First-principles data

InGaZnO4 in a low-density amorphous state at 5.24 g/cm³, Ga atom (bonded to 4 O at 1.79 to 1.91 Å), defect-free quenched configuration #7 | LAK on r2SCAN geometries (remark: such values missed their lab check; a learned potential made the glass) | ⁷¹Ga C_Q: -23.7 MHz